DFT-r2SCAN gives KH2Cl3 [C2/c] a distance to the next valence band of 0.00 eV.
r2SCAN+U gives C4 Ce2 F1 Na3 O12 [P6_3/mmc] a shear modulus of 28.8 GPa, a Young's modulus of 77.7 GPa, a Poisson ratio of 0.35, a density of 4.00 g/cm³, a hydrostatic bulk modulus of 82.8 GPa and a universal anisotropy index of 2.5.